Crystal  System  Theory  Remark  net Si growth per cycle at 400 °C [atoms/nm²]  net Ti growth per cycle at 400 °C [atoms/nm²]
thermal ALD of TiSi2 on Si/Ti-terminated C54-TiSi2(131) (axes a < b < c) from TiCpCl3, then Si2Cl6, then H2  doses: 10 Pa for 2 s then 100 Pa for 10 s then 100 Pa for 10 s, with 5 s purges  a mean-field microkinetic model on optB88-vdW//rev-vdW-DF2 (worse than guessing on published processes)  this model missed its lab check; the model has no sink for the precursor's carbon, so any that stays limits growth; self-limited growth, off the film's composition, with solid TiC favoured  0.00  0.37